Task: estimate the r2SCAN meta-GGA result for Fe8Co2Ge (space group C2/m) (remark: metallic, and in good metals electrons carry most of the heat).
Answer: K/μ 2.23, longitudinal wave velocity 5.75 km/s, vt 3.05 km/s, mean sound velocity vm 3.40 km/s, Debye temp. 445 K and minimum lattice thermal conductivity 1.3 W/m-K

Task: estimate the r2SCAN+rVV10 result for CeVSb3 (space group Pbcm).
Answer: Ce 5d PDOS at EF (states/eV/Ce atom) 0.23, Ce 4f PDOS at EF (states/eV/Ce atom) 0.72, V 3d PDOS at EF (states/eV/V atom) 0.77, Sb 5s PDOS at EF (states/eV/Sb atom) 0.022 and Sb 5p PDOS at EF (states/eV/Sb atom) 0.22